Simulation summary

formula, symmetry, functional, calculated smallest direct gap [eV]
rhombohedral Ag1 Cs1 F6, R-3, RS-DDH, 6.144